r2SCAN+rVV10 gives a surface O atom (bonded to Mo of the adsorbate; 3.6 Å above the adsorbate-free surface's top heavy atom) beside reacted MoF6 (split into F5MoO (with O from the slab, on La) and F (on La)) on clean h-La2O3(0001) surface (adsorbed at a surface density of 0.83 × 10¹⁴ per cm²) (remark: other products may be lower) an O–Mo bond length to the adsorbate of 1.66 Å.